Simulation summary

Ga2Al2PAs3 in P3m1 | LC-ωPBE | volume per atom: 21 Å3/atom